Calculated properties

NaLiS3 (space group Cmc21) by MACE-MPA-0 (machine-learned potential) (remark: doubtful: the cell and its end members may not have kept one structure) -> mixing enthalpy with respect to Cmc21 Na2S3 and Cmc21 Li2S3 -11.75 meV atom⁻¹
NaLi3S6 (space group Cm) by PBE (remark: doubtful: it includes the strain energy of another functional's geometry) -> mixing enthalpy with respect to Cmc21 Na2S3 and Cmc21 Li2S3 2.759 meV atom⁻¹
Na3LiS6 (space group Cm) by PBE (remark: doubtful: it includes the strain energy of another functional's geometry) -> mixing enthalpy with respect to Cmc21 Na2S3 and Cmc21 Li2S3 12.09 meV atom⁻¹